Calculated properties

Be₅Sc (space group P6/mmm); LDA+SOC; mean density of states in a window of roughly ±0.2 eV centred on EF 0.288 states/eV per atom
TiTaCd2 (space group P4/mmm); SCAN+rVV10; mean density of states in a window of roughly ±0.2 eV centred on EF 0.639 states/eV per atom; average vF 4.772 10⁵ m/s; spin polarization around the Fermi energy -0.45 %; largest on-site spin moment 0.964 Bohr magnetons
Ti₃RhCo₂ (space group P4/mmm); MVS; mean density of states in a window of roughly ±0.2 eV centred on EF 0.899 states/eV per atom; spin polarization around the Fermi energy 35.10 %; largest on-site spin moment 1.358 Bohr magnetons
TaMoS₃Te (space group P3m1), -1% biaxial strain in the (0001) plane; r2SCAN+D3(BJ) (remark: doubtful: two programs disagree under rVV10); mean density of states in a window of roughly ±0.2 eV centred on EF 0.303 states/eV per atom
AlLaPt (space group P4/nmm); HSE06; mean density of states in a window of roughly ±0.2 eV centred on EF 0.515 states/eV per atom
Sr2Y (space group I4/mmm); LDA (remark: doubtful: the average over energy may be far from the value at the Fermi level itself, and can even change the other way); mean density of states in a window of roughly ±0.2 eV centred on EF 1.917 states/eV per atom
L21 MnCo₂Sn, -1.5% biaxial strain in the (001) plane; LDA; mean density of states in a window of roughly ±0.2 eV centred on EF 0.398 states/eV per atom; average vF 4.497 10⁵ m/s; spin polarization around the Fermi energy 43.73 %; largest on-site spin moment 2.980 Bohr magnetons; energy relative to the unstrained structure 4.140 meV atom⁻¹; average in-plane stress (σxx + σyy)/2 (tensile > 0) -3.546 GPa [measured: unstrained MnCo2Sn (L2_1, Fm-3m): ordered moment = 4 μB (for Mn)]
Pt₂Cu₅Ni (space group I4/mmm), +2% biaxial strain in the (100) plane; HSE06 (remark: doubtful: the average over energy may be far from the value at the Fermi level itself, and can even change the other way); mean density of states in a window of roughly ±0.2 eV centred on EF 0.364 states/eV per atom
tetragonal SrCuO₂, +3.6% uniaxial strain along [110]; PBEsol; mean density of states in a window of roughly ±0.2 eV centred on EF 0.186 states/eV per atom; average vF 6.543 10⁵ m/s; isotropically averaged Drude plasma energy 4.055 eV; directionally averaged resistivity–mean free path product 20.26 10⁻¹⁶ Ω m²; energy relative to the unstrained structure 12.90 meV atom⁻¹; uniaxial tensile stress (negative in compression) 8.845 GPa
Au₂ZnGe (space group Fm3̄m); rSCAN; mean density of states in a window of roughly ±0.2 eV centred on EF 0.428 states/eV per atom; average vF 9.431 10⁵ m/s
MgY₃O (space group Pm3̄m); r²SCAN; mean density of states in a window of roughly ±0.2 eV centred on EF 0.478 states/eV per atom
Ti₂Rh₄SiGe (space group Cmmm), -0.75% biaxial strain in the (001) plane; HSE06; mean density of states in a window of roughly ±0.2 eV centred on EF 0.119 states/eV per atom; energy relative to the unstrained structure 2.626 meV atom⁻¹; average in-plane stress (σxx + σyy)/2 (tensile > 0) -4.118 GPa
Pd₅Ge (space group C2/m); HSE06; mean density of states in a window of roughly ±0.2 eV centred on EF 0.369 states/eV per atom
ordered Hf₀.₇₅Zr₀.₂₅ (space group Pmm2), on the lattice of Sc3Zr; HISS+SOC; mean density of states in a window of roughly ±0.2 eV centred on EF 0.476 states/eV per atom; average vF 5.695 10⁵ m/s
Fe2AlSi (space group P4/mmm); MS-B86bl; mean density of states in a window of roughly ±0.2 eV centred on EF 0.821 states/eV per atom; average vF 2.786 10⁵ m/s
C15 TaCr₂, -1% uniaxial strain along [111]; PBEsol; mean density of states in a window of roughly ±0.2 eV centred on EF 1.006 states/eV per atom; energy relative to the unstrained structure 0.998 meV atom⁻¹; uniaxial tensile stress (negative in compression) -2.429 GPa